DFT results

formula  system  functional  remark  result
MoF5 adsorbed on Si-precovered Mo(110) with 10.7 Si atoms per nm²  cell cross-section 1.12 nm^2  rev-vdW-DF2  this method missed its lab check on clean surfaces; a ligand has nearly left the adsorbed molecule  surface binding energy of the adsorbate, E_b (negative if bound) -2.44 eV
H2O adsorbate on Rh(211) with an existing adlayer of 1.7 C5H4Me per nm²  cell cross-section 1.78 nm^2  RPBE//rev-vdW-DF2  the same calculation in rev-vdW-DF2 missed its lab check on clean surfaces; the layer rearranges into a lower form than its reference  surface binding energy of the adsorbate, E_b (negative if bound) -0.06 eV
CH3 on the Al-terminated (110) surface of γ-TiAl bearing 7.3 Br atoms per nm²  cell cross-section 1.37 nm^2  optB88-vdW//rev-vdW-DF2  the same calculation in rev-vdW-DF2 missed its lab check on clean surfaces; the surface itself rearranges; an adsorbed state may be short-lived; the layer has a lower arrangement that the search missed; may include a further rebuilding of the surface  surface binding energy of the adsorbate, E_b (negative if bound) -2.34 eV
CO on C-type (bixbyite) Y2O3(111) after fluorination to 9.3 F per square nanometre  intact molecule, surface coverage 0.52 nm^-2  HSE06-D3//r2SCAN+rVV10  not checked against measurements; one of several forms of this termination  adsorption energy, negative when adsorption is favourable -0.37 eV
SiMe2(NMe2)2 adsorbed on aminated monoclinic HfO2(001), with 3.8 bridging NH2 and 3.8 bridging OH per nm²  intact molecule, surface coverage 0.95 nm^-2  ωB97M-V//r2SCAN+rVV10  not checked against measurements; the surface is metastable, as it has a lower form  adsorption energy, negative when adsorption is favourable -0.89 eV
CO on C-type (bixbyite) In2O3(111) after fluorination to 10.1 F per square nanometre  intact molecule, surface coverage 0.56 nm^-2  RPBE-D3//r2SCAN+rVV10  not checked against measurements; one of several forms of this termination  adsorption energy, negative when adsorption is favourable -0.35 eV
SiH2I2 on I-precovered (5.7 nm⁻²) Ni-terminated δ-Ni2Si(100), b<a<c  cell cross-section 1.05 nm^2  r2SCAN+rVV10//rev-vdW-DF2  the same calculation in rev-vdW-DF2 missed its lab check on clean surfaces; an adsorbed state may be short-lived  surface binding energy of the adsorbate, E_b (negative if bound) -1.14 eV
SiH3CH3 adsorbed on Si-terminated tetragonal MoSi2(112) precovered with 1.8 C6H6 per nm²  1.65 nm² cell  RPBE//rev-vdW-DF2  the same calculation in rev-vdW-DF2 missed its lab check on clean surfaces  surface binding energy of the adsorbate, E_b (negative if bound) 0.15 eV
SiH2Cl2 adsorbed on AlN(0001), with OH on three in four of the top Al atoms and H2O on the rest  coverage 1.00 per nm², intact  rev-vdW-DF2//r2SCAN+rVV10  not checked against measurements; the slab has an unscreened polarization field; the surface is metastable, as it has a lower form; at best metastable, as a reacted form is lower in r2SCAN+rVV10; a bond of the surface opens  adsorption energy, negative when adsorption is favourable -0.54 eV
CoCp2 adsorbed on bare β-Ga2O3(010)  intact molecule, surface coverage 0.73 nm^-2  rev-vdW-DF2//r2SCAN+rVV10  not checked against measurements; the surface is metastable, as it has a lower form; at best metastable, as a reacted form is lower in r2SCAN+rVV10  adsorption energy, negative when adsorption is favourable -1.38 eV
IrCp(CO)2 adsorbed on Ir(111) precovered with 3.7 NH per nm²  cell cross-section 1.61 nm^2  r2SCAN+rVV10//rev-vdW-DF2  the same calculation in rev-vdW-DF2 missed its lab check on clean surfaces; an adsorbate's ring lies on the surface, and has nearly left its metal; the layer has a lower arrangement that the search missed; the search may have missed a lower arrangement of the layer  surface binding energy of the adsorbate, E_b (negative if bound) -3.43 eV; adsorption energy difference from the bare surface (positive if weaker) 0.65 eV
SiH3CH3* on CsCl-structured RuSi(110), Ru/Si-terminated, precovered with 7.2 Cl nm⁻²  cell cross-section 0.97 nm^2  RPBE//rev-vdW-DF2  the same calculation in rev-vdW-DF2 missed its lab check on clean surfaces; the layer rearranges into a higher form than its reference, and a lower one may exist  surface binding energy of the adsorbate, E_b (negative if bound) 0.27 eV
H2O adsorbed on the Ru(0001) surface with 2.5 preadsorbed acetylacetonate ligands per nm²  1.59 nm² cell, acac: acetylacetonate  optB88-vdW//rev-vdW-DF2  the same calculation in rev-vdW-DF2 missed its lab check on clean surfaces  surface binding energy of the adsorbate, E_b (negative if bound) -1.24 eV
AlMe2(OiPr) adsorbed on bare GaN(10-10)  intact molecule, surface coverage 1.01 nm^-2  rev-vdW-DF2//r2SCAN+rVV10  not checked against measurements; counts from the monomer, though the vapour can be largely dimers; at best metastable, as a reacted form is lower in r2SCAN+rVV10  adsorption energy, negative when adsorption is favourable -3.10 eV
Ti(C6H6)2 adsorbed on Si-terminated C54-TiSi2(111) precovered with 8.8 Si per nm²  1.82 nm² cell  optB88-vdW//rev-vdW-DF2  the same calculation in rev-vdW-DF2 missed its lab check on clean surfaces; the search may have missed a lower arrangement of the layer  surface binding energy of the adsorbate, E_b (negative if bound) -2.07 eV; adsorption energy difference from the bare surface (positive if weaker) -0.91 eV
SiH2I2 on an a-Al2O3 slab with a surface density of 7.2 F per nm²  intact molecule, surface coverage 0.90 nm^-2  ωB97M-V//r2SCAN+rVV10  not checked against measurements; one small patch, and a learned potential made the glass; the surface is metastable, as it has a lower form  adsorption energy, negative when adsorption is favourable -0.89 eV